First-principles data

1. amorphous SiO2 with 4.1×10¹⁴ OH/cm², reaction [C2H3O2]* + Zr(NMe2)4 → NMe2* + [C2H3O2]Zr(NMe2)3 (Zr(NMe2)4 = tetrakis(dimethylamido)zirconium) at a full inhibitor layer of acetic acid (bound by AcOH + OH* → C2H3O2* + H2O; 3.4 per nm²), 1.45 nm² supercell: r²SCAN+rVV10 (remark: not checked against measurements; from a constrained structure, not a true saddle; one patch of a glass that a learned potential made; the slab has a lower form) transition-state energy (relative to the separated reactants) -0.82 eV, activation barrier (from the adsorbed state) 0.27 eV
2. Au at the Σ5 (210)[001] symmetric tilt grain boundary in fcc Cu, one solute atom per 0.86 nm²: DFT (PBEsol) (remark: the same calculation in r2SCAN missed its lab check) segregation energy from a substitutional site in bulk Cu (negative if bound) (most stable site) -0.58 eV
3. amorphous In-Ga oxide (In:Ga = 3:1), In atom (bonded to 4 O at 2.02 to 2.09 Å), defect-free, quenched sample 1: LAK on r²SCAN geometries (remark: such values missed their lab check, which had only other elements; a learned potential made the glass) quadrupole coupling C_Q of ¹¹⁵In -288 MHz
4. aqueous scission of the germanium–silicon bond in GeH2(SiH3)-SiH3 (a molecular model for SiGe) by HF in the presence of H3O⁺, with 3 extra waters treated explicitly, 1 mol L⁻¹ preassembled etchant, direct pathway involving no adduct: ωB97M-V/SMD//B3LYP-D4 (remark: this method missed its lab check; the change with temperature is unreliable; ωB97M-V's barriers for Ge and SiGe are far above those from measured etch rates) Gibbs energy barrier at 80 °C (largest rise from the reactants or any minimum reached first) 249.0 kJ/mol, log10 of the Eyring rate per bond in s⁻¹ (80 °C, 1 mol/L of preassociated etchant) -24.0
5. amorphous Al2O3 with 7.2×10¹⁴ OH/cm², reaction [C5H9O2]* + MoO2Cl2 → Cl* + [C5H9O2]MoO2Cl* at a full inhibitor layer of pivalic acid (bound by tBuCOOH + OH* → C5H9O2* + H2O; 3.6 per nm²), 1.11 nm² slab cell, gas phase at 10 Pa: transition-state theory on rev-vdW-DF2//r²SCAN+rVV10 (remark: not checked against measurements; a higher saddle may lie on the way; an unconfirmed saddle; one patch of a glass that a learned potential made; the slab has a lower form; with estimated vibrations) Arrhenius activation energy of the reaction from the adsorbed state (400 °C) 2.42 eV, log10 of the rate constant of the reaction from the adsorbed state in s⁻¹ (400 °C) -5.8, log10 of the reverse rate constant in s⁻¹ (400 °C) 3.9, log10 of the forward rate per site in s⁻¹, ignoring the reverse reaction (400 °C) -17.1
6. H2O adsorbed on TiN(111), with a full layer of O in the places of the next N, and H on one O in three, coverage 1.08 per nm², intact: rev-vdW-DF2 (remark: not checked against measurements; an idealized termination) adsorption energy (negative if bound) -0.60 eV
7. bare Co(0001), reaction Mo(C6H6)2 → C12H11Mo* + H* (by C-H scission), 0.84 nm² cell: r²SCAN+rVV10 (remark: crowded by its periodic images) C-H distance at the transition state (a bond that the reaction breaks) 1.56 Å, lower bound on the transition state's imaginary frequency 870 cm-1, zero-point correction to the transition-state energy (relative to the separated reactants) -0.30 eV
8. aqueous reaction Hf(OH)3-OSi(OH)3 + H3PO4 (Hf–O cleavage, Hf silicate cluster model), plus 3 explicit H2O, etchant conc. 1 M, route beginning with attachment of the incoming group to the metal: ωB97M-V/SMD//B3LYP-D4 (remark: this method missed its lab check; includes the metal's uptake of water; the metal may hold too few waters; forms with a further bridge, which can be much lower, were left out) electronic energy of the reactant complex relative to the separated reactants -164.5 kJ/mol, electronic energy of the first transition state relative to the separated reactants (Hf-O forms) -125.4 kJ/mol, electronic energy of the first intermediate relative to the separated reactants (with the bond whole and a new group other than water on the metal) -189.8 kJ/mol, electronic energy of the second transition state relative to the separated reactants (H transfer) -152.5 kJ/mol, electronic energy of the second intermediate relative to the separated reactants (with the bond whole and a new group other than water on the metal) -156.3 kJ/mol, electronic energy of the third transition state relative to the separated reactants (Hf-O breaks) -129.8 kJ/mol
9. isolated slab of 6 cation layers cleaved from bulk rutile SnO2 (P42/mnm) along the (101) plane, with 1 adsorbed NH3 per face in a 27 Å² surface unit cell: one-shot HSE06 on r²SCAN+rVV10 orbitals and geometries (remark: not checked against measurements) surface energy (mean of both faces, relative to the crystal and free NH3 at 0 K) 0.71 J/m2, energy relative to the bulk rutile (P42/mnm) phase and free NH3 at 0 K 201.2 meV per cation, energy change from the bare film (per NH3 taken up, negative if favorable) -1.576 eV
10. ferroelectric orthorhombic zirconia, N_O defect, at the 4a Wyckoff position with 3 Zr + 1 O neighbours, average distance 2.23 Å: DFT (r2SCAN) Bader charge of the N atom (defect charge +5) 0.37 e, Bader charge of the N atom (defect charge +4) 0.05 e, Bader charge of the N atom (defect charge +3) -0.26 e, Bader charge of the N atom (defect charge +2) -0.51 e, Bader charge of the N atom (defect charge 0) -1.26 e, Bader charge of the N atom (defect charge -1) -1.65 e
11. wurtzite AlN carrying Ca on the cation sublattice at 8.33% site occupancy and O on the anion sublattice at 8.33% site occupancy, σ = 0, single SQS configuration, Al44Ca4N44O4: r²SCAN+rVV10 longitudinal sound speed along c at open circuit 10.39 km/s
12. reaction Mo((CH3)3CN)N* → Mo((CH3)3CN)* + N* on Mo/N-terminated β-Mo2N(001): rev-vdW-DF2 (remark: this method puts whole depositions too far uphill; the program warned about an electronic state) reaction energy (each species adsorbed separately) 0.34 eV
13. nickel monoaluminide in #221, isolated 3.04 nm thick (110) slab, slab of 15 atomic layers, ordered F adlayer (8.6 atoms/nm²) on the top surface, 300 K, transport along [1-10]: RPBE on rescaled r²SCAN geometries (remark: not checked against measurements) ballistic conductance per width (Fermi level shifted by -0.2 eV) 33.5 G₀/nm, ballistic conductance per width (Fermi level shifted by -0.1 eV) 33.5 G₀/nm, ballistic conductance per width (Fermi level shifted by +0.1 eV) 32.5 G₀/nm, ballistic conductance per width (Fermi level shifted by +0.2 eV) 33.2 G₀/nm
14. cubic gallium arsenide, Va_Ga defect, spin state with total moment 3 μB for defect charge 0 and 2 μB for defect charge -1: DFT (r2SCAN) (remark: the spin is unsure) mass-weighted displacement ΔQ between the charge states (0/-1) 3.31 amu^½ Å, largest displacement of an atom between the charge states (0/-1) 0.25 Å
15. Si-doped t-HfO2 (P42/nmc, 6.25% Si on cation sites), σ = 0, single SQS configuration, Hf30Si2O64: hybrid DFT (HSE06) (remark: not checked against measurements; the tetragonal cell is distorted, and is tetragonal only on average) calculated band gap (counting any defect levels) 6.24 eV
16. SiH4* on the Ni-terminated δ-Ni2Si(100) surface (axes b < a < c): detailed balance with unit sticking on rev-vdW-DF2 (remark: this method missed its lab check on binding energies) log10 of the desorption rate constant in s⁻¹ (200 °C) -2.0, log10 of the desorption rate constant in s⁻¹ (300 °C) 1.0, log10 of the desorption rate constant in s⁻¹ (400 °C) 3.2
17. platinum silicide in #62, B_Si defect: LAK + defect scattering theory (remark: not checked against measurements; the crystal distorts easily, so it may depend on the cell; may not be converged with the cell's size) residual resistivity in the dilute limit (averaged over directions) 10.9 μΩ cm per at.%
18. gas-phase reaction HfI4 + Si(OSiH3)3 → HfI3 + SiI(OSiH3)3, second reactant: a molecular model of an E′ centre, which is a threefold Si with an unpaired electron; surface modeled: silica: transition-state theory with Eckart tunneling on ωB97M-V//ωB97X-D3(BJ) (remark: not checked against measurements; another of the model's groups binds in the highest saddle, which may lie too low; overstated, as the saddle lies below the reactants; strong spin-orbit coupling is left out) log10 of the rate constant in cm³ molecule⁻¹ s⁻¹ (100 °C, high-pressure limit) -15.5, log10 of the rate constant in cm³ molecule⁻¹ s⁻¹ (200 °C, high-pressure limit) -15.7, log10 of the rate constant in cm³ molecule⁻¹ s⁻¹ (300 °C, high-pressure limit) -15.8, log10 of the rate constant in cm³ molecule⁻¹ s⁻¹ (400 °C, high-pressure limit) -15.8
19. pair of neutral Mg and Ir atoms in vacuum, lowest-energy state found, zero impact parameter, as a function of c.m. collision energy: scalar-relativistic MP2 (remark: not checked against measurements; lacks spin-orbit coupling, which matters here; less sure, as one determinant describes the pair poorly) distance of closest approach (at 1 eV) 1.889 Å, distance of closest approach (at 3 eV) 1.730 Å
20. vapor-phase ligand metathesis of MoOCl3 with SiH2I2 giving MoOCl2I and SiH2ClI: ωB97X-D3(BJ) reaction entropy at 298 K and 1 bar 1.7 J/(mol K), zero-point contribution to the reaction enthalpy 1.0 kJ/mol
21. aqueous equilibrium [Ce(H2O)8]³⁺ + Br⁻ ⇌ [CeBr(H2O)8]²⁺: PBE0-D3(BJ)/SMD//B3LYP-D4 with no outer waters (remark: the same calculation in ωB97M-V/SMD missed its lab check; the method's mean absolute error on like measurements is 8.8 log units) log10 of the binding constant at 25 °C 2.7
22. a free-standing (-111) film of 5 cation layers cut from monoclinic (P21/c) Hf0.5Zr0.5O2, Hf and Zr in alternate planes, with 2 × (O replaced by NH) on each face per 44 Å² cell: r²SCAN+rVV10 (remark: not checked against measurements) mean bond length of O bound to 4 cations (at the surface) 2.19 Å, mean Bader charge of O bound to 4 cations (at the surface) -1.36 e
23. cubic yttrium oxide in #206, As_O defect: DFT (r2SCAN) distance from the As atom to its nearest neighbour, Y (charge -1) 2.54 Å, displacement of the As atom from the lattice site (charge -1) 0.67 Å
24. H atom transfer from adsorbed AlH3Cl to the Al-terminated θ-CuAl2(001) surface, leaving AlH2Cl*: rev-vdW-DF2 Al-H distance in the transition state (breaking bond) 3.73 Å, magnitude of the transition state's imaginary frequency (rigid slab) 424 cm-1, zero-point correction to the forward barrier -0.07 eV